First-principles data

Formula & Symmetry & System & Method & Remark & Result \\
\hline
Mg-substituted Pbca Hf0.75Zr0.25O2 (antipolar orthorhombic), Mg/(all cations) = 6.25%, compensating O vacancy site fraction = 3.12% & - & zero external stress, random alloy modelled by one Hf23Zr7Mg2O62 SQS & HSE06 on r2SCAN+rVV10 geometries & not checked against measurements & calculated band gap (counting any defect levels) 5.43 eV \\
hafnium dioxide & P2_1/c, monoclinic & cleavage along the (101) plane, baddeleyite-type, setting with a < b < c and β = 100° & DFT (r2SCAN) & this method missed its lab check; leaves out plastic flow and lattice trapping & Griffith mode-I fracture toughness (lowest over the crack front's directions) 1.05 MPa m^0.5; Griffith mode-I fracture toughness (highest over the crack front's directions) 1.07 MPa m^0.5 \\